Computed values

bare RuAl(110), surface Al atom (bonded to 6 Ru and 2 Al, and to Hf of the adsorbate; 0.3 Å below the adsorbate-free surface's top heavy atom) beside intact adsorbed HfCl4, coverage 1.00 per nm² by r2SCAN ΔSCF on r2SCAN+rVV10 geometries (remark: its lab check passed, but had no case like this; its calibration, in a metal, may not carry over; at best metastable, as a reacted form is lower) → core-level Al 2p3/2 binding energy (from the Fermi level, calibrated to one measured line) 71.17 eV
bare α-Al2O3(0001), Al atom (in C2H5Al; bonded to C, and to 3 O of the surface) of reacted AlEt3 (split into C2H5Al (on O) and 2 × C2H5 (on Al)), coverage 0.73 per nm² by PBEsol ΔSCF on r2SCAN+rVV10 geometries (remark: its lab check passed, but had no case like this; its calibration, in a metal, may not carry over; other products may be lower) → core-level Al 2p3/2 binding energy (from the vacuum level of the adsorbate-free surface, calibrated to one measured line) 78.60 eV
clean (110)-oriented NiAl surface, surface Al atom (bonded to 6 Ni and 4 Al, and to B of the adsorbate; 0.1 Å above the adsorbate-free surface's top heavy atom) beside intact adsorbed BH3, adsorption density 1.08 nm⁻² by r2SCAN ΔSCF on r2SCAN+rVV10 geometries (remark: its lab check passed, but had no case like this; its calibration, in a metal, may not carry over) → core-level Al 2p3/2 binding energy (from the Fermi level, calibrated to one measured line) 72.62 eV
bare Al(111), surface Al atom (bonded to 6 Al, and to C of the adsorbate; 0.3 Å above the adsorbate-free surface's top heavy atom) beside intact adsorbed acetylacetone (enol), coverage 0.91 per nm² by PBEsol ΔSCF on r2SCAN+rVV10 geometries (remark: its lab check passed, but had no case like this) → core-level Al 2p3/2 binding energy (from the Fermi level, calibrated to one measured line) 72.65 eV, core-level Al 2p3/2 binding-energy shift (relative to the substrate's own line) 0.00 eV
Mo(110)-(2×1) with 0.5 ML of O in threefold hollow sites, Al atom (in C4H10Al; bonded to 2 C, and to 2 O of the surface) of reacted AlEt3 (split into C4H10Al (on O) and C2H5 (on Mo)), adsorption density 0.89 nm⁻² by RPBE ΔSCF on r2SCAN+rVV10 geometries (remark: its lab check passed, but had no case like this; its calibration, in a metal, may not carry over; other products may be lower) → core-level Al 2p3/2 binding energy (from the Fermi level, calibrated to one measured line) 73.09 eV
(0001) surface of AlN with three fluorine atoms for every four outermost aluminum atoms, Al atom (in C2H6Al; bonded to 2 C, and to 2 F of the surface) of reacted AlMe2Cl (split into C2H6Al (on Al and F) and Cl (on Al)), adsorption density 1.00 nm⁻² by PBEsol ΔSCF on r2SCAN+rVV10 geometries (remark: its lab check passed, but had no case like this; the slab has an unscreened polarization field; the slab's own field lowers the top's lines by roughly 0.55 eV against the substrate's; its calibration, in a metal, may not carry over; other products may be lower) → core-level Al 2p3/2 binding energy (from the vacuum level of the adsorbate-free surface, calibrated to one measured line) 81.30 eV
clean Rh(111), Al atom (bonded to O and 2 C, and to 2 Rh of the surface) of intact adsorbed AlMe2(OiPr), adsorption density 1.01 nm⁻² by r2SCAN ΔSCF on r2SCAN+rVV10 geometries (remark: its lab check passed, but had no case like this; partly dissociated, with a bond stretched by over 18%; its calibration, in a metal, may not carry over; at best metastable, as a reacted form is lower) → core-level Al 2p3/2 binding energy (from the Fermi level, calibrated to one measured line) 72.79 eV